Simulation summary

* Cr4MoN3 [P6_3/mmc]: PET-OMat-S (machine-learned potential) (remark: not the ground state; without LO-TO splitting) top optical phonon 557 cm-1
* BaRuPF [P4/nmm]: PET-MAD-S 1.6 (machine-learned potential) (remark: without LO-TO splitting) top optical phonon 359 cm-1
* BaCa3S4 [P4/mmm]: SevenNet-l3i5 (machine-learned potential) (remark: without LO-TO splitting) top optical phonon 278 cm-1
* SnCd4Se2Te3 [R3m]: PET-MAD-S 1.6 (machine-learned potential) (remark: without LO-TO splitting) top optical phonon 148 cm-1
* zinc silicon nitride [P-6m2]: DFT-LDA (remark: without LO-TO splitting) top optical phonon 754 cm-1
* AgCu5 [P-62m]: PET-MAD-S 1.6 (machine-learned potential) (remark: without LO-TO splitting) top optical phonon 233 cm-1
* TaNb5C6 [R32]: PET-OMat-S (machine-learned potential) (remark: without LO-TO splitting) top optical phonon 641 cm-1
* Tl2Ga2S3Te [Pm]: GGA-PBEsol (remark: without LO-TO splitting) top optical phonon 324 cm-1
* ZrHf2N [P4/nmm]: GGA-PBEsol (remark: without LO-TO splitting) top optical phonon 518 cm-1
* RuIr8 [I4/mmm]: MACE-MPA-0 (machine-learned potential) (remark: without LO-TO splitting) top optical phonon 189 cm-1
* Zr2TaVGe2 [Immm]: GGA-PBEsol (remark: without LO-TO splitting) top optical phonon 301 cm-1
* C12H16ZnN2S8 [C2/m]: r²SCAN+D3(BJ) (remark: without LO-TO splitting) top optical phonon 3196 cm-1
* Cd2Hg2STe3 [P3m1]: GGA-PBEsol (remark: without LO-TO splitting) top optical phonon 261 cm-1
* dhcp Al [P63/mmc], +0.75% biaxial strain in the (0001) plane: EAM (force field) (remark: without LO-TO splitting) top optical phonon 314 cm-1
* Pb2Zn3SeTe4 [Immm]: SevenNet-0 (machine-learned potential) (remark: without LO-TO splitting) top optical phonon 142 cm-1
* Cu2InAlS2Se2 [P1]: PET-OMAD-S+D3(BJ) (machine-learned potential) (remark: without LO-TO splitting) top optical phonon 432 cm-1